Simulation summary

[HSE06 (partly with r²SCAN force constants) + T-matrix and Boltzmann transport] α-Ga2O3 (R-3c), interstitial Zn, charge +2, no free-carrier scattering, averaged over directions (remark: the same calculation in r2SCAN missed its lab check on dopants that give free carriers; the defect's scattering is probably a little low): phonon thermal conductivity at room temperature and a defect density of 1 × 10¹⁷ cm⁻³ = 14.7 W m-1 K-1, phonon thermal conductivity at room temperature and a defect density of 1 × 10¹⁸ cm⁻³ = 14.6 W m-1 K-1, κ_lat(300 K) at a defect concentration of 1×10¹⁹ cm⁻³ = 14.3 W m-1 K-1, κL at room temperature with 1 × 10²⁰ defects/cm³ = 11.9 W m-1 K-1, κL at room temperature with 1 × 10²¹ defects/cm³ = 6.67 W m-1 K-1
[transition-state theory with Eckart tunneling on r²SCAN-D4//ωB97X-D3(BJ)] gas-phase conversion of GeH₄ to GeH₃OOH via protonolysis by H₂O₂ with release of H₂ (remark: the same calculation in ωB97M-V missed its lab check on rates): log10(k∞/cm³ molecule⁻¹ s⁻¹) at 100 °C = -33.7, log10(k∞/cm³ molecule⁻¹ s⁻¹) at 200 °C = -29.3, log10(k∞/cm³ molecule⁻¹ s⁻¹) at 300 °C = -26.3, log10(k∞/cm³ molecule⁻¹ s⁻¹) at 400 °C = -24.2
[ωB97X-D3(BJ)] reactant complex of the gas-phase ligand exchange Mo((CH3)3CN)2(N(CH3)2)2 + BH3 → MoH((CH3)3CN)2(N(CH3)2) + BH2N(CH3)2, singlet: S_rel (298 K, 1 bar, separated reactants as zero) = -185.7 J/(mol K), Mo–B distance for the extra bond between the two reactants = 2.41 Å, order of the additional molybdenum-boron bond between the two reacting species from Mayer analysis = 0.26, Mo–H distance for the extra bond between the two reactants = 2.31 Å, order of the additional molybdenum-hydrogen bond between the two reacting species from Mayer analysis = 0.13, Hirshfeld group charge Q of the atoms originating from the first reactant = 0.28 e
[r²SCAN] tantalum interstitial in amorphous Pd₈₀Si₂₀, relaxed from the largest voids, mean over sites (remark: not checked against measurements; a learned potential made the glass; other atoms move most in some hops): solution energy at the saddle point of the lowest-barrier hop, relative to bulk Ta = 0.70 eV